Computed values

At the hybrid DFT (HSE06) level, Hf0.5Zr0.5O2:Y (6.25 cat%) in the monoclinic P21/c phase with compensating V_O on 1.56% of sites (unstressed, disorder represented by a single Hf15Zr15Y2O63 quasirandom cell) shows a mean strain-clamped static permittivity, electronic plus ionic of 17.8, a minimum principal static dielectric constant (clamped, constant strain) of 15.4, a second-largest principal static permittivity at constant strain of 18.3 and a largest principal low-frequency dielectric constant, clamped (fixed strain) of 19.7.
At the r2SCAN+rVV10 level, the tetragonal polymorph of HfO2 (P42/nmc) with titanium replacing 12.5% of the host cations (in-plane lattice fixed to the polar phase's (001) plane at -2% biaxial strain, most stable orientation of this phase, one Hf28Ti4O64 special quasirandom structure) (remark: this method missed its lab check; the tetragonal cell is distorted, and is tetragonal only on average) shows a mean strain-clamped static permittivity, electronic plus ionic of 32.6, a through-thickness static dielectric constant κ at constant strain, for a film with its fourfold axis along the normal of 18.7, a minimum principal static dielectric constant (clamped, constant strain) of 18.6, a second-largest principal static permittivity at constant strain of 33.7 and a largest principal low-frequency dielectric constant, clamped (fixed strain) of 45.5.
According to DFT-LDA, P42/nmc-phase ZrO2 with 6.25% Ge on the cation sublattice, dopants filling neighbouring cation planes one by one, the planes normal to the c axis of the polar phase (relaxed lattice, Zr30Ge2O64 simulation cell) (remark: the same calculation in r2SCAN+rVV10 missed its lab check) has a mean strain-clamped static permittivity, electronic plus ionic of 33.0, a minimum principal static dielectric constant (clamped, constant strain) of 23.6, a second-largest principal static permittivity at constant strain of 35.0 and a largest principal low-frequency dielectric constant, clamped (fixed strain) of 40.5.
At the DFT (r2SCAN) level, the tetragonal polymorph of Hf0.5Zr0.5O2 (P42/nmc) with tin replacing 6.25% of the host cations (in-plane lattice fixed to the polar phase's (111) plane at 0% biaxial strain, most stable orientation of this phase, one Hf15Zr15Sn2O64 special quasirandom structure) (remark: the same calculation in r2SCAN+rVV10 missed its lab check) shows a mean strain-clamped static permittivity, electronic plus ionic of 59.0, a static permittivity normal to the film at fixed strain, with its fourfold axis at about 55° to the film's normal of 61.5, a minimum principal static dielectric constant (clamped, constant strain) of 17.8, a second-largest principal static permittivity at constant strain of 76.9 and a largest principal low-frequency dielectric constant, clamped (fixed strain) of 82.4.
At the DFT-LDA level, polar orthorhombic (Pca21) ZrO2 with Sc on 6.25% of the cation sites and compensating vacancies on 1.56% of the O sites ((001) film at -2% biaxial strain, one quasi-random Zr30Sc2O63 cell) (remark: not checked against measurements) shows a mean strain-clamped static permittivity, electronic plus ionic of 23.6, an εzz^S (static, z along the film normal) of 27.0, a tr(ε∞)/3 of 5.45, an εaa(0) at fixed strain, a being the long axis of 19.8, an ε22(0), electronic plus ionic, at fixed strain of 24.1 and a static dielectric constant along the polar c axis at fixed strain of 27.0.
At the DFT (PBEsol) level, La-substituted rutile TiO2 (8-f.u. supercell, 2 La_Ti, 1 oxygen vacancy) (lowest-energy configuration found, (110) film under 0% biaxial strain, space group P1, ideal rutile axes with a ≤ b, single domain, constant strain, 0 K) (remark: the same calculation in r2SCAN+rVV10 missed its lab check; the rutile cell is partly reconstructed; for one orientation of the dopants; undoped rutile TiO2 comes out much too soft) shows a ⟨εs⟩ of 27.2, a static relative permittivity along the film normal of 13.9, a static dielectric constant ε0 in the a direction of 23.6, a b-axis static dielectric constant of 24.3 and a static relative permittivity along the c axis of 33.7.
At the r2SCAN+rVV10 level, vacancy-compensated Mg-doped Pca2₁ ZrO2, Mg on 3.12% of cation sites and vacancies on 1.56% of O sites ((111) film, +3% biaxial strain, one Zr31MgO63 SQS) (remark: not checked against measurements; the polar phase is strongly distorted) shows a mean strain-clamped static permittivity, electronic plus ionic of 33.7, an εzz^S (static, z along the film normal) of 36.3, a tr(ε∞)/3 of 4.96, an εaa(0) at fixed strain, a being the long axis of 22.1, an ε22(0), electronic plus ionic, at fixed strain of 37.0 and a static dielectric constant along the polar c axis at fixed strain of 41.9.
At the DFT-LDA level, the tetragonal polymorph of HfO2 (P42/nmc) with silicon replacing 6.25% of the host cations (unstressed, disorder represented by a single Hf30Si2O64 quasirandom cell) (remark: the same calculation in r2SCAN+rVV10 missed its lab check; the tetragonal cell is distorted, and is tetragonal only on average; the cell is held, and may deform if free; functionals disagree widely) shows a mean strain-clamped static permittivity, electronic plus ionic of 43.4, a minimum principal static dielectric constant (clamped, constant strain) of 19.8, a second-largest principal static permittivity at constant strain of 46.4 and a largest principal low-frequency dielectric constant, clamped (fixed strain) of 64.2.
At the r2SCAN+rVV10 with PBEsol's Born charges and ε∞ level, a rock-salt MgO supercell with 4 of its 16 Mg atoms replaced by Be (one quasi-random cell, (111) film at +1% biaxial strain, space group P1, pseudocubic axes a ≤ b ≤ c, single domain at 0 K and fixed strain) (remark: this method missed its lab check; for one orientation of the dopants; r2SCAN+rVV10 misses the rise in permittivity seen in real (Be,Mg)O films) shows a ⟨εs⟩ of 9.84, a static relative permittivity along the film normal of 9.31, a static dielectric constant ε0 in the a direction of 9.46, a b-axis static dielectric constant of 9.89 and a static relative permittivity along the c axis of 10.2.
At the DFT-LDA level, rutile TiO2 with 2 Sc for Ti and 1 W for Ti in 8 formula units (lowest arrangement found, stress-free, space group Imm2, the ideal rutile cell's axes a ≤ b, single domain at 0 K and fixed strain) (remark: the same calculation in r2SCAN+rVV10 missed its lab check; the cell is polar, so this may be a frozen ferroelectric's response; undoped rutile TiO2 comes out much too soft) shows a ⟨εs⟩ of 75.0, a static dielectric constant ε0 in the a direction of 61.0, a b-axis static dielectric constant of 61.0 and a static relative permittivity along the c axis of 103.
According to DFT-LDA, monoclinic ZrO2 of space group P21/c doped with La (6.25% of cation sites) and Ga (6.25% of cation sites), compensated by vacancies on 3.12% of O sites (unstressed, disorder represented by a single Zr28La2Ga2O62 quasirandom cell) has a mean strain-clamped static permittivity, electronic plus ionic of 21.6, a minimum principal static dielectric constant (clamped, constant strain) of 18.1, a second-largest principal static permittivity at constant strain of 22.5 and a largest principal low-frequency dielectric constant, clamped (fixed strain) of 24.2.
According to DFT-LDA, HfO2:(Nb,N) in the polar Pca2₁ phase, 3.12% cation-site Nb and 1.56% anion-site N (unstressed, disorder represented by a single Hf31NbO63N quasirandom cell) has a mean strain-clamped static permittivity, electronic plus ionic of 21.7, an εaa(0) at fixed strain, a being the long axis of 19.3, an ε22(0), electronic plus ionic, at fixed strain of 24.0 and a static dielectric constant along the polar c axis at fixed strain of 21.7.
According to DFT-LDA, perovskite SrHfO3 with 1 Sc for Hf and 1 Ta for Hf in 8 formula units (lowest arrangement found, stress-free, space group P-1, pseudocubic axes a ≤ b ≤ c, single domain at 0 K and fixed strain) (remark: the same calculation in r2SCAN+rVV10 missed its lab check) has a ⟨εs⟩ of 30.0, a static dielectric constant ε0 in the a direction of 29.8, a b-axis static dielectric constant of 30.3 and a static relative permittivity along the c axis of 29.7.
At the DFT-LDA level, tetragonal (P42/nmc) HfO2 with Ce on 6.25% of the cation sites, with the dopants filling adjacent cation planes in turn, normal to the polar phase's c axis (stress-free, Hf30Ce2O64 cell) (remark: the same calculation in r2SCAN+rVV10 missed its lab check; functionals disagree widely) shows a mean strain-clamped static permittivity, electronic plus ionic of 52.5, a minimum principal static dielectric constant (clamped, constant strain) of 19.7, a second-largest principal static permittivity at constant strain of 65.0 and a largest principal low-frequency dielectric constant, clamped (fixed strain) of 72.9.
According to r2SCAN+rVV10 with PBEsol's Born charges and ε∞, anatase TiO2 with 2 La for Ti and 1 O vacancy in 12 formula units (lowest arrangement found, stress-free, space group P1, the ideal anatase cell's axes a ≤ b, single domain at 0 K and fixed strain) (remark: this method missed its lab check; the anatase cell is partly reconstructed) has a ⟨εs⟩ of 26.7, a static dielectric constant ε0 in the a direction of 30.0, a b-axis static dielectric constant of 27.6 and a static relative permittivity along the c axis of 22.5.
According to r2SCAN+rVV10, ZrO2 with the monoclinic P21/c structure and dual cation substitution by In (3.12%) and Nb (3.12%) (unstressed, disorder represented by a single Zr30InNbO64 quasirandom cell) has a mean strain-clamped static permittivity, electronic plus ionic of 20.2, a minimum principal static dielectric constant (clamped, constant strain) of 16.3, a second-largest principal static permittivity at constant strain of 21.2 and a largest principal low-frequency dielectric constant, clamped (fixed strain) of 22.9.
According to DFT (r2SCAN), ZrO2:Ba (3.12 cat%) in the monoclinic P21/c phase with compensating V_O on 1.56% of sites (in-plane lattice fixed to the polar phase's (111) plane at +3% biaxial strain, most stable orientation of this phase, one Zr31BaO63 special quasirandom structure) (remark: not checked against measurements) has a mean strain-clamped static permittivity, electronic plus ionic of 22.1, a clamped static out-of-plane κ for a long axis about 55° and a 2-fold axis about 55° to the film normal, the normal lying in the obtuse angle of 22.6, a tr(ε∞)/3 of 4.94, a minimum principal static dielectric constant (clamped, constant strain) of 18.1, a second-largest principal static permittivity at constant strain of 23.2 and a largest principal low-frequency dielectric constant, clamped (fixed strain) of 25.1.
At the r2SCAN+rVV10 level, ZrO2:Y (12.5 cat%) in the monoclinic P21/c phase with compensating V_O on 3.12% of sites (in-plane lattice fixed to the polar phase's (001) plane at +2% biaxial strain, most stable orientation of this phase, one Zr28Y4O62 special quasirandom structure) (remark: not checked against measurements) shows a mean strain-clamped static permittivity, electronic plus ionic of 19.4, a clamped out-of-plane static permittivity, with the long and twofold axes both in the film plane of 21.5, a tr(ε∞)/3 of 4.69, a minimum principal static dielectric constant (clamped, constant strain) of 16.9, a second-largest principal static permittivity at constant strain of 19.7 and a largest principal low-frequency dielectric constant, clamped (fixed strain) of 21.5.
According to DFT (r2SCAN), polar orthorhombic (Pca21) ZrO2 with Sr on 3.12% of the cation sites and compensating vacancies on 1.56% of the O sites ((111) film at -2% biaxial strain, one quasi-random Zr31SrO63 cell) (remark: not checked against measurements) has a mean strain-clamped static permittivity, electronic plus ionic of 24.9, an εzz^S (static, z along the film normal) of 26.8, a tr(ε∞)/3 of 4.98, an εaa(0) at fixed strain, a being the long axis of 21.1, an ε22(0), electronic plus ionic, at fixed strain of 25.4 and a static dielectric constant along the polar c axis at fixed strain of 28.3.
According to DFT (PBEsol), Hf0.5Zr0.5O2:Gd (6.25 cat%) in the monoclinic P21/c phase with compensating V_O on 1.56% of sites (in-plane lattice fixed to the polar phase's (111) plane at +3% biaxial strain, most stable orientation of this phase, one Hf15Zr15Gd2O63 special quasirandom structure) (remark: not checked against measurements) has a mean strain-clamped static permittivity, electronic plus ionic of 20.5, a clamped static out-of-plane κ for a long axis about 55° and a 2-fold axis about 55° to the film normal, the normal lying in the obtuse angle of 20.4, a tr(ε∞)/3 of 5.17, a minimum principal static dielectric constant (clamped, constant strain) of 16.9, a second-largest principal static permittivity at constant strain of 21.6 and a largest principal low-frequency dielectric constant, clamped (fixed strain) of 23.0.
At the r2SCAN+rVV10 level, ZrO2:Gd (12.5 cat%) in the monoclinic P21/c phase with compensating V_O on 3.12% of sites (in-plane lattice fixed to the polar phase's (001) plane at -2% biaxial strain, most stable orientation of this phase, one Zr28Gd4O62 special quasirandom structure) (remark: not checked against measurements) shows a mean strain-clamped static permittivity, electronic plus ionic of 18.8, a static ε^S33 in the film frame, long axis along the normal and twofold axis in the plane of 16.6, a tr(ε∞)/3 of 4.77, a minimum principal static dielectric constant (clamped, constant strain) of 16.4, a second-largest principal static permittivity at constant strain of 19.5 and a largest principal low-frequency dielectric constant, clamped (fixed strain) of 20.4.
At the DFT (PBEsol) level, polar orthorhombic (Pca21) HfO2 with Sn on 6.25% of the cation sites and uncompensated vacancies on 1.56% of the O sites (stress-free, one quasi-random Hf30Sn2O63 cell) (remark: not checked against measurements) shows a mean strain-clamped static permittivity, electronic plus ionic of 22.8, a tr(ε∞)/3 of 5.25, an εaa(0) at fixed strain, a being the long axis of 20.4, an ε22(0), electronic plus ionic, at fixed strain of 24.6 and a static dielectric constant along the polar c axis at fixed strain of 23.6.
At the DFT (r2SCAN) level, Gd-doped, O-deficient tetragonal HfO2 (P42/nmc) with Gd on 6.25% of cation sites and compensating vacancies on 1.56% of O sites (in-plane lattice fixed to the polar phase's (111) plane at +3% biaxial strain, most stable orientation of this phase, one Hf30Gd2O63 special quasirandom structure) (remark: the same calculation in r2SCAN+rVV10 missed its lab check; the tetragonal cell is distorted, and is tetragonal only on average) shows a mean strain-clamped static permittivity, electronic plus ionic of 28.0, a static permittivity normal to the film at fixed strain, with its fourfold axis at about 55° to the film's normal of 23.7, a minimum principal static dielectric constant (clamped, constant strain) of 19.0, a second-largest principal static permittivity at constant strain of 28.8 and a largest principal low-frequency dielectric constant, clamped (fixed strain) of 36.3.
At the DFT (PBEsol) level, the tetragonal P42/nmc phase of ZrO2 with 12.5% of its cations replaced by La, one adjacent cation plane after another along the c axis of the polar phase, and 3.12% of its O atoms removed for charge neutrality (relaxed lattice, Zr28La4O62 simulation cell) (remark: the same calculation in r2SCAN+rVV10 missed its lab check; the tetragonal cell is distorted, and is tetragonal only on average) shows a mean strain-clamped static permittivity, electronic plus ionic of 34.6, a minimum principal static dielectric constant (clamped, constant strain) of 33.0, a second-largest principal static permittivity at constant strain of 34.5 and a largest principal low-frequency dielectric constant, clamped (fixed strain) of 36.2.